BiScS3 in Pnma (temperature: 200) was studied in Boltzmann equation in PET-MAD, on a structure that the potential relaxed and DFT didn't, where its mean lattice thermal conductivity κ_L at 200 K (BTE, machine learning potential) equals 1.15 W/m·K, its lattice thermal conductivity (LTC) along the highest-LTC direction, MLFF-based BTE, 200 K equals 1.16 W/m·K, its lattice thermal conductivity along the least conductive direction at 200 K (BTE, machine-learned potential) equals 1.14 W/m·K, its ratio of κ_L along the most conductive direction to that along the least conductive at 200 K (Boltzmann transport, ML interatomic potential) equals 1.02, its isotropic average of κ_l at 200 K in the absence of isotopic disorder (MLFF-based Boltzmann transport calculation) equals 1.15 W/m·K and its MLIP-predicted mean relative line width of the phonon modes at 200 K from the Peierls-Boltzmann equation equals 5.6 %.
Rb3CuTiSe4 in P2/c (temperature: 200) was studied in Boltzmann equation in PET-OMAD, on a structure that the potential relaxed and DFT didn't, where its mean lattice thermal conductivity κ_L at 200 K (BTE, machine learning potential) equals 0.30 W/m·K, its lattice thermal conductivity (LTC) along the highest-LTC direction, MLFF-based BTE, 200 K equals 0.44 W/m·K, its lattice thermal conductivity along the least conductive direction at 200 K (BTE, machine-learned potential) equals 0.19 W/m·K, its ratio of κ_L along the most conductive direction to that along the least conductive at 200 K (Boltzmann transport, ML interatomic potential) equals 2.38, its isotropic average of κ_l at 200 K in the absence of isotopic disorder (MLFF-based Boltzmann transport calculation) equals 0.30 W/m·K and its MLIP-predicted mean relative line width of the phonon modes at 200 K from the Peierls-Boltzmann equation equals 6.4 %.
Within Boltzmann equation in PET-OMAD, on a structure that the potential relaxed and DFT didn't, TiCuCs3Te4 in P2/c (temperature: 200) is found to have a mean lattice thermal conductivity κ_L at 200 K (BTE, machine learning potential) of 0.24 W/m·K, a lattice thermal conductivity (LTC) along the highest-LTC direction, MLFF-based BTE, 200 K of 0.33 W/m·K, a lattice thermal conductivity along the least conductive direction at 200 K (BTE, machine-learned potential) of 0.14 W/m·K, a ratio of κ_L along the most conductive direction to that along the least conductive at 200 K (Boltzmann transport, ML interatomic potential) of 2.39, an isotropic average of κ_l at 200 K in the absence of isotopic disorder (MLFF-based Boltzmann transport calculation) of 0.25 W/m·K and a MLIP-predicted mean relative line width of the phonon modes at 200 K from the Peierls-Boltzmann equation of 5.3 %.
GaAgK4S4 in I222 (temperature: 200) was studied in Boltzmann equation in PET-MAD, on a structure that the potential relaxed and DFT didn't, where its mean lattice thermal conductivity κ_L at 200 K (BTE, machine learning potential) equals 0.69 W/m·K, its lattice thermal conductivity (LTC) along the highest-LTC direction, MLFF-based BTE, 200 K equals 0.76 W/m·K, its lattice thermal conductivity along the least conductive direction at 200 K (BTE, machine-learned potential) equals 0.56 W/m·K, its ratio of κ_L along the most conductive direction to that along the least conductive at 200 K (Boltzmann transport, ML interatomic potential) equals 1.36, its isotropic average of κ_l at 200 K in the absence of isotopic disorder (MLFF-based Boltzmann transport calculation) equals 0.69 W/m·K and its MLIP-predicted mean relative line width of the phonon modes at 200 K from the Peierls-Boltzmann equation equals 6.2 %.